{"compound": "Pd2P4S5O7", "space_group": "No. 1", "method": "DFT-PBEsol", "calculated band gap [eV]": 1.34}
{"compound": "Au3TaSSe3", "space_group": "No. 160", "method": "PET-MAD-S 1.6+D3(BJ) (machine-learned potential)", "elastic constant C44 [GPa]": 32.49, "Poisson's ratio ν_H in the Hill approximation": 0.317, "longitudinal sound velocity v_l (polycrystalline) [km s⁻¹]": 2.929, "transverse acoustic velocity v_T in polycrystalline form [km s⁻¹]": 1.515, "Debye temperature from elastic constants [K]": 170.5}
{"compound": "TaS2H", "space_group": "No. 160", "method": "PET-OMAD-S+D3(BJ) (machine-learned potential)", "elastic constant C44 [GPa]": 18.44, "Poisson's ratio ν_H in the Hill approximation": 0.245}
{"compound": "K2CoF2Br2", "space_group": "No. 12", "system": "+2% biaxial strain in the (001) plane", "method": "r2SCAN+rVV10", "remark": "doubtful: the cell isn't fully relaxed", "maximum local spin moment [Bohr magnetons]": 2.558, "elastic strain energy [meV atom⁻¹]": 3.199, "⟨σ_∥⟩ (tension positive) [GPa]": 0.813}